DFT results

We ran HSE06 on a chromium dopant on a titanium site in antiferrodistortive strontium titanium trioxide (charge 0, spin 1, about C1 symmetry, nucleus: Ti with 6 O at 1.87 to 2.06 Å, 3.86 Å from the atom with the most spin, mean of 2 alike) (remark: hardly checked against measurements for such a metal; some of the distortion may be the host's own) and found that its isotropic ⁴⁷Ti hyperfine coupling a is 0.87 MHz and its axial ⁴⁷Ti hyperfine coupling b (A∥ = a + 2b) is 0.02 MHz.

When an yttrium dopant on a titanium site adjacent to an yttrium dopant on a titanium site in anatase titanium(IV) oxide (charge -1, spin 1/2, about C1 symmetry, nucleus: Ti with 6 O at 1.84 to 2.05 Å, 2.05 Å from the atom with the most spin) is calculated with HSE06, the isotropic ⁴⁷Ti hyperfine coupling a is 3.53 MHz, the axial ⁴⁷Ti hyperfine coupling b (A∥ = a + 2b) is -0.20 MHz, the quadrupole coupling eQVzz/h of ⁴⁷Ti is 26.1 MHz, the field-gradient asymmetry η is 0.74, the net spin on the atom (in its Voronoi cell) is -0.026 electrons and the net s spin on the atom (in its PAW sphere) is -0.001 electrons.

When a titanium dopant on a silicon site adjacent to a chlorine dopant on a carbon site in 4H-carborundum (4H polytype, charge +2, spin 1/2, on the quasi-cubic site of C and the quasi-cubic site of Si, about Cs symmetry, nucleus: Ti with 4 C at 1.96 to 2.34 Å, 1 Cl at 2.42 Å and 1 Si at 2.62 Å, part of the defect and with the most spin) is calculated with HSE06 (remark: transition-metal guests' couplings missed their lab check; much of the isotropic part may be the PAW potential's error; the orbital term is left out, and may be large), the isotropic ⁴⁷Ti hyperfine coupling a is 35.8 MHz.